Pd<sub>2</sub>In<sub>3</sub> (10-10) (P-3m1, #164), half a layer of In termination above PdIn | r2SCAN | surface energy: 1.03 J/m2
Zr<sub>3</sub>Rh<sub>7</sub>Si<sub>4</sub> (001) (C2/m, #12), half a layer of Zr termination above Rh | r2SCAN | surface energy: 2.10 J/m2
La<sub>3</sub>Ti<sub>2</sub>O<sub>7</sub> (102) (I4/mmm, #139), TiO<sub>2</sub> termination above La | r2SCAN | surface energy: 0.95 J/m2
MgAg<sub>2</sub>Ga (111) (Fm-3m, #225), half a layer of Mg termination above Ag | r2SCAN | surface energy: 0.98 J/m2
VFe<sub>4</sub>AlSi<sub>2</sub> (11-20) (R-3m, #166), VFe<sub>4</sub>AlSi<sub>2</sub> termination above VFe<sub>4</sub>AlSi<sub>2</sub> | r2SCAN | surface energy: 2.89 J/m2
In<sub>2</sub>F<sub>3</sub> (110) (C2/m, #12), F termination above In | r2SCAN | surface energy: 0.23 J/m2
Sr2Cu(PO4)2 (C2/m), (20-1) surface, ending in Sr over O | r2SCAN | surface energy: 0.62 J/m2
Ca<sub>4</sub>FeN<sub>4</sub> (101) (Ibca, #73), half a layer of N termination above CaN | r2SCAN | surface energy: 1.28 J/m2
ScCoSi2 (Cmcm), (021) surface, ending in Sc over Si | r2SCAN | surface energy: 1.44 J/m2
TlNdTe2 (R-3m), (10-14) surface, ending in Te over TlNd | r2SCAN+rVV10 | surface energy: 0.42 J/m2
Bi<sub>5</sub>Ga<sub>3</sub>Cl<sub>12</sub> (0001) (R-3c, #167), Bi termination above 3 Cl | r2SCAN+rVV10 | surface energy: 0.18 J/m2
Ru<sub>3</sub>Si (102) (P4/mmm, #123), Ru termination above RuSi | r2SCAN | surface energy: 2.23 J/m2
Tutton salt K<sub>2</sub>Ni(SO<sub>4</sub>)<sub>2</sub>·6H<sub>2</sub>O (010), O termination above H | r2SCAN+U | surface energy: 0.33 J/m2
ScB2C2 (Pbam), (100) surface, ending in C over C, ScB and B | r2SCAN | surface energy: 2.77 J/m2
2H-barium nickel trioxide (P6_3/mmc), (20-21) face, terminated by half a layer of Ni, with O beneath | r2SCAN+U | surface energy: 1.43 J/m2
In2Si2O7 (C2/m), (110) surface, ending in 2 O over In | r2SCAN | surface energy: 1.05 J/m2
FeI<sub>2</sub> (11-1) (C2/m, #12), I termination above Fe | r2SCAN+U+rVV10 | surface energy: 0.26 J/m2
LaY<sub>5</sub>S<sub>6</sub> (131) (C2/m, #12), LaY<sub>5</sub>S<sub>6</sub> termination above LaY<sub>5</sub>S<sub>6</sub> | r2SCAN | surface energy: 0.68 J/m2
Y2Co2Cu (Immm), (101) surface, ending in half a plane of Cu over Y | r2SCAN | surface energy: 1.54 J/m2
Zr<sub>3</sub>Al<sub>2</sub> (101) (P4<sub>2</sub>/mnm, #136), ZrAl termination above Zr | r2SCAN | surface energy: 1.80 J/m2
vacancy-ordered double perovskite Cs<sub>2</sub>SnCl<sub>6</sub> (111), CsCl<sub>3</sub> termination above Sn | r2SCAN+rVV10 | surface energy: 0.16 J/m2
SrZrP<sub>2</sub> (0001) (R-3m, #166), half a layer of Sr termination above P | r2SCAN | surface energy: 1.36 J/m2
BaHo<sub>2</sub>PdO<sub>5</sub> (110) (P4/mbm, #127), half a layer of Ba<sub>2</sub>O<sub>2</sub> termination above Ho | r2SCAN | surface energy: 1.51 J/m2
Y<sub>4</sub>PdAg<sub>2</sub>Ga (0001) (R-3m, #166), half a layer of Pd termination above Y | r2SCAN | surface energy: 1.20 J/m2
CaNi2Al8 (Pbam), (010) surface, ending in Al over CaAl | r2SCAN | surface energy: 1.12 J/m2
Sr<sub>3</sub>Sc<sub>2</sub>O<sub>6</sub> (103) (I4/mmm, #139), Sr termination above 2 O | r2SCAN | surface energy: 1.15 J/m2
La<sub>2</sub>RuRh<sub>3</sub>P<sub>4</sub> (112) (P-4m2, #115), Rh termination above P | r2SCAN | surface energy: 1.16 J/m2
Ba<sub>2</sub>LaNbO<sub>6</sub> (001) (C2/m, #12), half a layer of La termination above O | r2SCAN | surface energy: 1.21 J/m2
BaSeO<sub>3</sub> (11-1) (P2<sub>1</sub>/m, #11), O termination above SeO | r2SCAN | surface energy: 0.32 J/m2
BaMoO<sub>4</sub> (110) (I4<sub>1</sub>/amd, #141), 2 O termination above BaMo | r2SCAN | surface energy: 0.43 J/m2
Sc<sub>2</sub>PtCuGa<sub>4</sub> (100) (Amm2, #38), half a layer of ScCu termination above Ga | r2SCAN | surface energy: 1.66 J/m2
MgAlF5 (Immm), (010) surface, ending in F over MgAlF3 | r2SCAN | surface energy: 0.69 J/m2